DFT (r2SCAN) gives rhombohedral SrNiF6 (R-3m, No. 166) (under 12 GPa) a frequency of the lowest Γ-point optical mode (negative values denote imaginary frequencies) of -104.6 1/cm.
BEEF-vdW gives orthorhombic Sb2OS2 (Cmc21, No. 36) a theoretical band-gap energy of 0.7 eV.
rev-vdW-DF2 gives rhombohedral ZnSiN2 (R3m, No. 160) ((10-10)-plane biaxial strain: -1.5%, cell clamped out of plane) an energy difference ΔE with respect to the unstrained lattice of 6.725 meV per atom and an avg. in-plane stress (+ = tension) of -6.910 GPa.
DFT (r2SCAN) gives monoclinic BaSrAsSbO6 (Cm, No. 8) an average distance from the As site to its 6 nearest neighbors of 2.205 Å.
DFT (r2SCAN) gives rhombohedral AsP3 (R3, No. 146) a volume of 21 A^3/atom.
PET-OMat-S (machine-learned potential) gives rhombohedral Co3NiGeSi3 (R3, No. 146) (remark: without LO-TO splitting) a highest phonon wavenumber at q = 0 (without LO–TO splitting) of 406 1/cm.
hybrid DFT (HSE06) predicts that CsOsF6 (R-3) (+3% uniaxial strain along [1-100]) has a magnetization M of 0.4 Bohr magnetons per atom.
DFT (r2SCAN) predicts that rhombohedral SrLaPSe (R3m, No. 160) has a CBM effective mass of 0.39 m_0.